r2SCAN gives Hf4C2AsTe (space group P-6m2) an average volume per atom of 17 A^3/atom.

r2SCAN gives a neutral Sr-on-Al antisite defect in Sr3NbAl2O9 (space group P-3m1) (45-site supercell, all Δμ = 0 relative to the elemental phases) (remark: doubtful) an energy of formation of 8.0 eV.

HSE06 predicts that a neutral S vacancy in LiNiSO4F (space group P-1) (32-atom cell) has a computed maximum bandgap in the neighbourhood of the Fermi energy of 3.288 eV, a computed energy separation between the highest filled and lowest empty states of 3.288 eV, a total magnetization of the cell of 0.000 μ_B and a maximum local spin moment of 1.787 μ_B.

r2SCAN predicts that a Sn dopant on a Nb site (next to 9 Nb and 5 Ta) in Ta2Nb5 (space group C2/m) (sublattice concentration 1/20) has a density of states N(E) averaged over approximately EF ± 0.4 eV of 1.157 states/eV per atom.

r2SCAN gives a (001)-oriented Mg2PdSn2 surface (space group I4_1/amd) (film thickness 19.6 Å) a ⟨dNN⟩ of 2.748 Å, a distance between the top and bottom atomic planes of the slab of 17.92 Å and a shortest nearest-neighbor distance of 2.684 Å.

PBEsol predicts that a (010) slab of CdGeN2 (thickness ≈ 14 Å, indices referred to the ordered cell, Hg substituted for the outermost Cd) has a ⟨dNN⟩ of 1.928 Å, a thickness between the outermost atoms of 12.66 Å and a nearest-neighbor distance between a substituted site and the rest of the film of 2.122 Å.

r2SCAN gives TaW3S4Se4 (space group Imm2) a density of states N(E) averaged over approximately EF ± 0.4 eV of 0.264 states/eV per atom.

HISS predicts that Sc2Se3 (space group R-3) has a computed maximum bandgap in the neighbourhood of the Fermi energy of 2.287 eV and a computed energy separation between the highest filled and lowest empty states of 2.287 eV. Measurements on Sc2Se3 (Fddd) find a band gap of 2.13 eV.

PBEsol gives a (100) film of WPt2Ni (about 10 Å thick ({110} on the underlying tetragonal axes), with Co for the outermost Ni) a ⟨dNN⟩ of 2.596 Å, a thickness between the outermost atoms of 7.594 Å and a nearest-neighbor distance between a substituted site and the rest of the film of 2.469 Å.

r2SCAN gives a neutral In vacancy (12-fold site) in CaPt2In7 (space group I4/mmm) (30-atom cell, from the pure elements) an energy of formation of 1.2 eV.

HSE06 gives the (010) surface of Ca2NiWO6 (space group P21/c) (8.3 Å film) an IP of 6.4 eV.

vdW-DF2 gives Ta substituting for Sc in LaScNi4 (space group F-43m) (1 in 4) a density of states N(E) averaged over approximately EF ± 0.4 eV of 0.860 states/eV per atom.

HSE06 gives a neutral Mn vacancy in Ti2Mn3Si (space group P63/mmc) (36-atom cell, from the pure elements) (remark: doubtful: it includes the strain energy of another functional's geometry) an energy of formation of 0.6 eV.

HSE06 predicts that the neutral Te vacancy in Cd4Se3Te (space group P-4m2) (32-site supercell, all Δμ = 0 relative to the elemental phases) has an energy of formation of 2.9 eV.

r²SCAN+D3(BJ) gives the neutral In vacancy (site 1 of 3) in In3GaAl3P7 (space group Cm) (42-atom host supercell) (remark: doubtful) a total magnetization of the cell of 1.047 μ_B.

HSE06 predicts that AgCd2AlS4 (space group I-42m) has a heat of formation of -0.8 eV per atom.

PBEsol gives BaSrSeTe (space group R3m) an average volume per atom of 36 A^3/atom.

r2SCAN gives a Ba dopant on a La site (site 2 of 2) in La2YScO6 (space group R3) (sublattice concentration 1/6) a total magnetization of the cell of 1 μ_B and a maximum local spin moment of 0.168 μ_B.

PET-MAD-S 1.6 (machine-learned potential) predicts that BaSrAl4Ge4 (space group Cmmm) (remark: doubtful: it relaxed to a cell whose proportions differ from the given one's by over 8%) has a heat of formation of -0.5 eV per atom.

HSE06 gives the (010) surface of HgZnS2 (space group Cm) (7.9 Å film) an IP of 6.4 eV.

HSEsol+SOC predicts that a (100)-oriented PbCdSnTe3 surface (space group Imm2) (film thickness 8.8 Å) has a computed minimum direct band gap of 1.114 eV.

HISS gives IrPd3Ni4Si8 (space group Cm) a density of states N(E) averaged over approximately EF ± 0.4 eV of 0.200 states/eV per atom.

PBEsol predicts that a (11-20)-oriented La2Y3 surface (space group R-3m) (film thickness 5.4 Å) has a density of states N(E) averaged over approximately EF ± 0.2 eV of 1.815 states/eV per atom.

LDA gives Al2Ge2O7 (space group C2/c) a computed minimum direct band gap of 3.588 eV.